- orthorhombic HfSi2 (space group Fddd): r2SCAN mean energy of a set of vacancies 2.57 eV
- rhombohedral Ti2NbMo2 (space group R-3m): r2SCAN density 7.69 g/cm³, energy above competing phases -1 meV/atom, cohesive energy 5.52 eV/atom, states at Fermi level 1.07 per eV per atom